At the r2SCAN+rVV10 level, a single W atom adsorbed on the Al(111) surface at a biaxial tensile strain of 1.5% (remark: this method missed its lab check on metal adatoms) shows an Eb of the adatom relative to the free atom (negative = bound) of -3.800 eV.
According to r2SCAN+rVV10, perovskite-type KTaO3 in which sodium replaces 2 of the potassium atoms in 8 formula units (single SQS, zero stress, space group P4/mmm) (remark: not checked against measurements; its symmetry isn't settled) has a mean bond distance around Na of 2.786 Å, a shortest nearest-neighbour bond length at Na sites of 2.779 Å, an ECoN(Na) of 12.0, a maximum displacement d_max of Na from its ideal site of 0.00 Å, a mean bond distance around K of 2.815 Å and a shortest nearest-neighbour bond length at K sites of 2.801 Å.
According to r2SCAN+rVV10, the reaction Si-Si + H2 → Si-H + H-Si of one molecule with one Si-Si bond in amorphous hydrogenated silicon-rich nitride (SiN:H) with 13 atomic percent hydrogen (simulation cell Si52N56H16) (at one 2.37 Å bond picked for a low product, with the attacked Si bonded to 3 N and 1 Si, and the leaving Si to 3 N and 1 Si at angles of 98°, 98° and 117° to the bond, before the molecule comes) (remark: the glass is a bond-switching model) has a Bader charge on the attacked Si atom of 2.43 e and a q_Bader(leaving Si) of 2.12 e.
At the GGA-PBEsol level, W at the Σ17 (410)[001] symmetric tilt CSL boundary in fcc Cu (areal solute density 1.26 atoms/nm²) (remark: the same calculation in r2SCAN missed its lab check) shows a ΔE_seg of the lowest-energy segregation site vs. the most stable bulk Cu site (negative = favourable) of -0.69 eV.
According to LAK ΔSCF on r2SCAN geometries, a Zn atom (neighbours O at 1.95, 2.01 and 2.02 Å; H at 1.68 Å; nearest metal Zn at 2.67 Å; 1.68 Å from the defect) at interstitial H (charge -1; as H on metal; nearest metals Zn at 1.7 Å, Zn at 1.9 Å, Zn at 2.5 Å, Zn at 2.8 Å and Zn at 3.1 Å) in amorphous In-Ga-Zn-O (In:Ga:Zn = 2:1:3) (remark: not checked against measurements; a learned potential made the glass; usually not the lowest form at this charge; includes a lasting rearrangement of the glass; without the cell's charged background, about 0.2 eV higher per unit of positive charge) has a Zn 2p core-level binding energy shift relative to the Zn average in the defect-free film of 0.03 eV.
At the PBEsol ΔSCF on r2SCAN+rVV10 geometries level, a surface Si atom (bonded to N and 2 Si, and to O of the adsorbate; 1.6 Å below the adsorbate-free surface's top heavy atom) beside reacted N2O (split into N2 (with no bond to the surface) and O (on Si)) on (2×1)-reconstructed Si(100) surface with one Si–NH2 and one Si–H per dimer, all Si–NH2 on the same side of the row (adsorbed at a surface density of 0.85 × 10¹⁴ per cm²) (remark: other products may be lower) shows an EB(Si 2p3/2) (adsorbate-free surface E_vac = 0, calibrated to one experimental line) of 104.66 eV and a XPS chemical shift of Si 2p3/2 from the substrate component of 1.27 eV.
At the r²SCAN level, an In atom (bonded to 6 O at 2.14 to 2.39 Å) in amorphous In-Ga-Zn oxide (In:Ga:Zn = 10:1:1) (defect-free, quenched sample 5) (remark: such values missed their lab check, which had only other elements; a learned potential made the glass) shows a quadrupole coupling constant C_Q of ¹¹⁵In of -114 MHz and an electric field gradient asymmetry parameter of 0.35.
At the RPBE//r2SCAN+rVV10 level, the reaction O(surface) + F2(g) → 2 F(surface) + 1/2 O2(g) on α-quartz SiO2(0001) with 9.7 F per nm², after replacing 2.8 O per nm² by 2 F each (simulation cell with a 1.44 nm² cross-section parallel to the surface) (remark: not checked against measurements) shows an average reaction energy from zero to this coverage of -3.70 eV.